{"compound": "amorphous indium gallium zinc oxide with an atomic ratio of In:Ga:Zn = 1:1:2", "system": "O atom (neighbours Ga at 1.89 Å (which has 4 O), Zn at 1.97 Å (3 O), Zn at 2.13 Å (4 O), In at 2.60 Å (6 O); 3.42 Å from the defect) at an O vacancy (charge +1; the missing O was bonded to 1 In, 1 Ga and 2 Zn; nearest metals Zn at 1.9 Å, Zn at 1.9 Å, In at 2.2 Å, Ga at 2.9 Å and Ga at 3.6 Å)", "method": "LAK on r2SCAN geometries", "remark": "a learned potential made the glass; it may ionize in a larger cell; this form is never the stable one in HSE06", "Ns↑ − Ns↓ in the atom's PAW sphere [electrons]": 0.003, "np↑ − np↓ within the atomic PAW sphere [electrons]": 0.042}
{"compound": "CH3CH(CH2)CH3 ligand loss from Al(CH3CH(CH2)CH3)(Me-amd)* to give Al(Me-amd)* and CH3CH(CH2)CH3* on the Al/Co termination of CoAl(110)", "system": "Me-amd: N,N'-dimethylacetamidinate", "method": "rev-vdW-DF2", "remark": "this method missed its lab check", "activation barrier relative to the adsorbed reactant [eV]": 0.25}
{"compound": "diamond cubic Si", "space_group": "Fd-3m", "system": "Ge on Si's site next to interstitial N, charge -1, C1 symmetry", "method": "r2SCAN", "mean bond length d_N–Si from the defect N to its 2 nearest Si atoms (64-atom host supercell, 1×1×1 k-mesh) [Å]": 1.644, "total spin moment m_spin [μ_B]": 0}
{"compound": "(2×2)-O_fcc/Ir(111) at θ_O = 0.25", "system": "F atom (in F2S; bonded to S; one of 2 alike) of reacted SF4 (split into F2OS (with O from the slab, on Ir) and 2 × F (on Ir)), at a coverage of 0.98/nm²", "method": "r2SCAN+rVV10", "remark": "other products may be lower", "bond length d(F-S) [Å]": 1.58, "vertical offset Δz from the highest non-H atom of the pre-adsorption surface [Å]": 1.6}
{"compound": "AlH2(N(CH3)3)* decomposition to AlH2* and N(CH3)3* on the aluminum-terminated (110) surface of Al3Ta", "method": "RPBE//rev-vdW-DF2", "remark": "this method puts whole depositions too far uphill", "ΔrE for separately adsorbed species [eV]": 0.17}
{"compound": "lone Na atom on unsupported monolayer 1H-MoS2 with one S vacancy on the upper face, under 4% in-plane biaxial tension", "system": "relaxed adsorption geometry, approach from above", "method": "r2SCAN+rVV10", "remark": "this method missed its lab check", "out-of-plane position relative to the sheet center plane [Å]": 2.70}
{"compound": "chlorine adatom on a free-standing trigonal-prismatic (2H) WSe2 monolayer", "method": "HSE06", "remark": "such values missed their lab check", "(+1/0) donor level above the valence band [eV]": -0.11, "donor ionization energy (+1/0) [eV]": 2.18, "(+1/0) charge transition level relative to the vacuum level [eV]": -5.58, "acceptor ionization energy (0/-1) [eV]": 0.80, "(0/-1) acceptor level below the conduction band [eV]": 1.28, "(0/-1) charge transition level relative to the vacuum level [eV]": -4.67}
{"compound": "the gas-phase dissociation LaCl3(OH2)⁻ → LaCl2(OH2)⁻ + Cl", "method": "ωB97M-V//ωB97X-D3(BJ)", "remark": "not checked against measurements", "reaction energy for dissociation at 0 K [eV]": 5.44}
{"compound": "monoclinic HfO2", "space_group": "P2_1/c", "system": "P substitutional on Hf (PHf), spin-1/2 center with charge 0 and roughly C1 symmetry", "method": "HSE06", "remark": "this charge is never the stable one", "spin population summed over all Hf atoms [electrons]": 0.01, "spin population summed over all O atoms [electrons]": 0.42, "spin population summed over all P atoms [electrons]": 0.56}
{"compound": "dissociative electron capture by gaseous IrO2(OH) to give IrO(OH)⁻ and atomic oxygen", "method": "PBE0-D3(BJ)//ωB97X-D3(BJ)", "remark": "not checked against measurements", "0 K thermochemical threshold energy [eV]": 2.55}
{"compound": "near-interface O vacancy in SiO2/Si(111)", "system": "site in the amorphous SiO2 film, 3.8 Å off interface 2, CN = 2 (Si)", "method": "HSE06", "remark": "one site in one model; one charge is only metastable; this method missed its lab check; includes rebonding", "total mass-weighted displacement, +1/0 [amu^½ Å]": 13.0}
{"compound": "amorphous indium gallium zinc oxide with an atomic ratio of In:Ga:Zn = 4:1:1", "system": "In atom (bonded to 6 O; 2.56 Å from the defect) at interstitial H (charge +1; as a hydroxyl; nearest metals In at 2.3 Å, In at 2.6 Å, Zn at 2.6 Å, In at 2.6 Å and In at 2.8 Å)", "method": "LAK on r2SCAN geometries", "remark": "such values missed their lab check, which had only other elements; a learned potential made the glass", "indium-115 quadrupolar coupling C_Q [MHz]": -153}
{"compound": "4H-CSi", "space_group": "P6_3mc", "system": "Ni substitutional on C (NiC), 4H polytype, quasi-cubic C site, charge q = 0, defect density 1 × 10²⁰ cm⁻³, orientation-averaged", "method": "PBEsol (partly with r2SCAN force constants) + T-matrix and Boltzmann transport", "remark": "the same calculation in r2SCAN missed its lab check; from a small supercell, whose images affect the defect strongly", "lattice thermal conductivity at 300 K with a boundary scattering length of 20 nm [W/m·K]": 21.2, "lattice thermal conductivity at 300 K with a boundary scattering length of 100 nm [W/m·K]": 38.6, "lattice thermal conductivity at 300 K with a boundary scattering length of 1000 nm [W/m·K]": 56.9}
{"compound": "Hf0.5Zr0.5O2:Mg (Pca2₁, 3.12% cation-site substitution, 1.56% of O sites vacant for charge balance)", "system": "(111) film, -1% biaxial strain, Zr16Hf15MgO63 SQS cell, homogeneous polarization switching via the tetragonal phase", "method": "PBEsol", "remark": "the same calculation in r2SCAN+rVV10 missed its lab check; real films switch at far lower fields", "intrinsic Ec from the steepest slope of the path (forward) [MV/cm]": 11.3, "Ec (intrinsic, max. path slope, backward) [MV/cm]": 10.1}
{"compound": "second intermediate in the aqueous cleavage of the In-O bond of In(OH)F(H2O)-OIn(OH)2(H2O) (a cluster model of In2O3) by H2O2 (keeping its O-O bond)", "system": "3 further explicit waters, etchant at 1 mol/L, a path on which the metal first binds the new group; at this point: with the bond whole and a new group other than water on the metal", "method": "B3LYP-D4/C-PCM", "In–O distance to the leaving group [Å]": 2.151}
{"compound": "Al5Mo", "space_group": "R-3c", "system": "Al-rich by 0.2 at.%", "method": "r2SCAN + transition-state theory with r2SCAN vibrations", "remark": "this method missed its lab check on diffusion in compounds; uses lower magnetic states in which it wasn't relaxed; a lower path may exist", "Ea(Df.u., ⊥ c, 300 °C) for net transport of whole formula units, non-tracer [eV]": 4.25, "lg(D⊥c/(cm²/s)) for net, non-tracer transport of complete formula units, T = 100 °C": -59.5, "lg(D⊥c/(cm²/s)) for net, non-tracer transport of complete formula units, T = 300 °C": -39.5, "lg(D⊥c/(cm²/s)) for net, non-tracer transport of complete formula units, T = 400 °C": -33.9, "in-plane (basal) D0 of the net-transport diffusivity of complete formula units, not tracer [cm²/s]": 0.009, "diffusional activation volume, net transport of stoichiometric formula units rather than tracer, in-plane (basal) [atomic volumes]": 1.15}
{"compound": "gas-phase reaction GaCl2(OtBu) → GaCl2(OH) + Me2C=CH2", "method": "PBE0-D3(BJ)", "absolute wavenumber of the transition state's imaginary normal mode [cm^-1]": 1283, "interatomic distance between carbon and hydrogen in the transition state, for the bond that breaks [Å]": 1.258, "interatomic distance between oxygen and carbon in the transition state, for the bond that breaks [Å]": 2.177, "forming O-H bond length in the transition state [Å]": 1.390}
{"compound": "the gas-phase reaction RuCp2 + H2O → RuCp(OH) + CpH", "method": "PBE0-D3(BJ)", "remark": "not checked against measurements; the saddle lies below the separated products; the barrier from the reactants' complex may be much higher", "apparent enthalpy barrier of the single step at 298 K, relative to infinitely separated reactants [kJ mol⁻¹]": 206.7, "Eyring activation entropy of one step at 298 K and 1 bar, with separated reactants as reference [J/(mol K)]": -122}
{"compound": "C", "space_group": "Fd-3m", "system": "H on C's site", "method": "r2SCAN", "Bader charge on H for defect charge state q = +1 [e]": 0.06, "Bader charge on H for defect charge state q = 0 [e]": 0.08, "Bader charge on H for defect charge state q = -1 [e]": 0.16, "Bader charge on H for defect charge state q = -2 [e]": 0.25}
{"compound": "single Ru atom on freestanding 1H-WSe2 monolayer with an Se divacancy formed by removing the top and bottom Se atoms of one column", "method": "RPBE on r2SCAN+rVV10 geometries", "remark": "not checked against measurements; leaving the opening costs more", "trans-sheet penetration energy barrier measured from the as-landed position [eV]": 2.05}
{"compound": "amorphous HfO2/amorphous In3GaZn2O8 heterostructure", "system": "Hf atom (bonded to 6 O at 1.98 to 2.51 Å; 2.5 Å from the defect's centre; 2.5 Å into the amorphous HfO2 from the interface) at interstitial H (charge +1; 0.2 Å into the amorphous HfO2 from the interface) in a stack", "method": "HSE06 ΔSCF", "remark": "atoms' shifts narrowly missed their lab check; one small model of the interface; the frozen core made Hf's shifts 21% too large in test molecules", "Hf 4f BE shift vs. the same atom without the defect [eV]": 0.45}
{"compound": "initially bare Mo(110), after adsorbing 14.3 Cl per nm²", "system": "removal of one surface atom as MoCl3(g), 0.84 nm² cell", "method": "r2SCAN+rVV10", "remark": "not checked against measurements; a rebuilt layer, which a real surface needn't reach; an upper bound", "removal energy of the most easily removed site found, with surface species providing any ligands [eV]": 1.29}
{"compound": "(3-aminopropyl)triethoxysilane adsorbed on bare TiN(100)", "system": "coverage 0.56 per nm², intact", "method": "rev-vdW-DF2", "shortest adsorbate–surface N–Ti distance [Å]": 2.30}
{"compound": "Sc2O3 in the amorphous state", "system": "one H2O molecule, most favorable site in one cell, center to nearest glass atom 2.03 Å before insertion, shortest contact after insertion 1.34 Å for H–O", "method": "r2SCAN+rVV10", "remark": "not checked against measurements; a learned potential made the glass; bonds of the glass change; for the intact gas, which may also react with the glass", "gas insertion energy E_ins (w.r.t. the free gas, negative for binding) [eV]": -0.10, "ΔZPE of dissolution [eV]": 0.06}